crystal & system & method & remark & result \\
\hline
AlBrCl$_2$* → AlBrCl* + Cl* on Al/Sc-terminated Al$_3$Sc(111) & - & RPBE//rev-vdW-DF2 & this method puts whole depositions too far uphill & ΔE of reaction with adsorbates at infinite separation -0.13 eV \\
the reaction SiCl4* → SiCl3* + Cl* on Si/Ti-terminated C54-TiSi2(131) (axes a < b < c) & - & r2SCAN+rVV10//rev-vdW-DF2 & not checked against measurements & ΔE of reaction with adsorbates at infinite separation -2.41 eV \\
clean TiN(100) & reaction [C4H9S]* + TiCl4 → Cl* + [C4H9S]TiCl3 at a full inhibitor layer of butanethiol (bound by BuSH → C4H9S* + ½ H2; 5.6 per nm²), less one molecule per cell,, 1.78 nm² of surface per supercell & r2SCAN+rVV10 & not checked against measurements; the reference layer relaxed to a lower form & reaction energy from the separated reactants to the separated products 0.49 eV \\
the reaction SiFCH3* → SiCH3* + F* on Si-terminated hexagonal MoSi2(10-11) & - & optB88-vdW//rev-vdW-DF2 & not checked against measurements & ΔE of reaction with adsorbates at infinite separation -0.05 eV \\
the reaction cyclo[C(CH2CH2)CH(O)CHCHCHCH]* + O* → cyclo[C(CH2CH)CH(O)CHCHCHCH]* + OH* on Ru(10-11) & - & optB88-vdW//rev-vdW-DF2 & not checked against measurements & ΔE of reaction with adsorbates at infinite separation 0.24 eV \\
(101) face of α-cristobalite (SiO$_2$) bearing 4.9 single silanols (≡Si–OH) per square nanometre & reaction O-SiI3* + H → O-SiI2* + HI (ligand's removal by a hydrogen atom; following O-H* + SiI4 → O-SiI3* + HI; the grafted Si is bonded to one O of the surface), simulation box cross-sectional area: 1.63 nm2 & rev-vdW-DF2//r2SCAN+rVV10 & not checked against measurements & reaction energy from separated reactants to separated products -0.28 eV; E(adsorbed products before desorption) − E(separated reactants) -0.64 eV; energy of desorption of the volatile reaction product 0.36 eV \\
amorphous InGaZnO$_4$ surface with an OH density of 6.9 nm⁻² & reaction MoO2Cl2 → MoO2Cl* + Cl*, 1.16 nm² of surface per supercell & r2SCAN+rVV10 & not checked against measurements; one patch of a glass that a learned potential made; the slab has a lower form & ΔE, separated reactants → adsorbed products -2.18 eV \\
reaction Zn(Me-amd)* → Zn* + Me-amd* on Ni(111) & Me-amd: N,N'-dimethylacetamidinate & r2SCAN+rVV10//rev-vdW-DF2 & this method puts whole depositions too far uphill & ΔE of reaction with adsorbates at infinite separation -0.43 eV \\
amorphous Si3N4 with 4.3 NH2 and 4.3 NH per nm² & reaction [C5H7O2]* + HfCp(OMe)3 → OMe* + [C5H7O2]Hf(C5H5)(OMe)2 (HfCp(OMe)3 = (cyclopentadienyl)trimethoxohafnium) at a full inhibitor layer of acetylacetone (enol) (bound by Hacac + NH2* → C5H7O2* + NH3; 3.4 per nm²), less one molecule per cell,, 1.16 nm² cell & optB88-vdW//r2SCAN+rVV10 & not checked against measurements; its edge-sharing tetrahedra may be unusually reactive; one patch of a glass that a learned potential made; the slab has a lower form & ΔE, separated reactants → adsorbed products -2.01 eV; reaction energy from the separated reactants to the separated products -0.44 eV \\
elementary step Al(CH$_3$CH(CH$_2$)CH$_3$)3Cl* → Al(CH$_3$CH(CH$_2$)CH$_3$)3* + Cl* over the Al-terminated (110) surface of γ-TiAl & - & optB88-vdW//rev-vdW-DF2 & this method puts whole depositions too far uphill & ΔE of reaction with adsorbates at infinite separation 0.37 eV \\
amorphous HfO$_2$ surface with an OH density of 6.7 nm⁻² & reaction O-H* + Hf(MeCp)2Me(OMe) → O-Hf(MeCp)2(OMe)* + CH4 (Hf(MeCp)2Me(OMe) = methoxo(methyl)bis(methylcyclopentadienyl)hafnium) at a full inhibitor layer of butylphosphonic acid (bound by BuPO3H2 + OH* → PC4H10O3* + H2O; 3.3 per nm²), 1.19 nm² of surface per supercell & r2SCAN+rVV10 & not checked against measurements; a spectator ligand has slipped on or left its metal; one patch of a glass that a learned potential made; the separated products may be too high & reaction energy from the separated reactants to the separated products -0.18 eV \\
reaction Ir(MeCp)(chd)* + O* → Ir(MeCp)* + cyclo[CH(O)CHCH2CH2CHCH]* on Ir(111) & chd: 1,3-cyclohexadiene & rev-vdW-DF2 & this method puts whole depositions too far uphill & ΔE of reaction with adsorbates at infinite separation -2.58 eV \\